Computed values

DFT (r2SCAN) predicts that a Ga atom (bonded to 4 O at 1.79 to 1.88 Å) in amorphous InGaZnO4 (defect-free, quenched sample 1) (remark: such values missed their lab check; a learned potential made the glass; the sign means little, as η is near 1) has a ⁷¹Ga quadrupole coupling C_Q (eQV_zz/h) of -21.4 MHz and an EFG asymmetry parameter η of 0.92.